Calculated properties

HSE run on monoclinic Sc2SnSeS3 in Cm finished: formation energy from the elements = -1.60 eV/atom
r²SCAN run on GaAl2P3 in I-4m2, at 0.5 GPa (remark: without LO-TO splitting) finished: highest-frequency Γ mode without LO–TO splitting = 462 cm-1
r²SCAN run on L12 NbRu3 finished: average DOS within approximately ±0.2 eV of the Fermi level = 1.032 states/eV per atom, average vF = 5.146 10⁵ m/s
GGA-PBEsol run on orthorhombic In2Ga3AsBi4 in Imm2 (remark: metallic, and in good metals electrons carry most of the heat; the lattice part leaves out scattering by electrons, so may be too high) finished: wavenumber of the lowest-lying optical phonon at the Brillouin zone centre (negative if imaginary) = 21.37 cm-1, isotropic average of the lattice thermal conductivity tensor at 300 K = 2.448 W m⁻¹ K⁻¹, mean κ_lat of the monoisotopic crystal at T = 300 K = 2.452 W m⁻¹ K⁻¹